DFT results

compound & case & functional & remark & result \\
\hline
Ta segregated to the (21-31) twin boundary in hexagonal close-packed Ru & substituted for Ru, areal solute concentration 3.21 atoms/nm² & r2SCAN meta-GGA & - & d$_{min}$(Ta-Ru) 2.54 Å; Bader partial charge on the Ta solute 1.41 e; GB expansion along the plane normal, referenced to the clean GB 0.11 Å \\
Ta/Ru interface with (110)_bcc ∥ (0001)_hcp & lowest-energy arrangement of 3 small cells, stack read upward, surface cells matched 9:11, imposed strain up to 0.1%, close-packed-row misorientation 5°, two-plane interfacial mixing by random swaps of ~25% of those planes' atoms & r2SCAN meta-GGA & the mixing is imposed, and needn't be stable & minimum interatomic distance d$_{min}$ between the lower Ta slab and the upper Ru slab 2.52 Å \\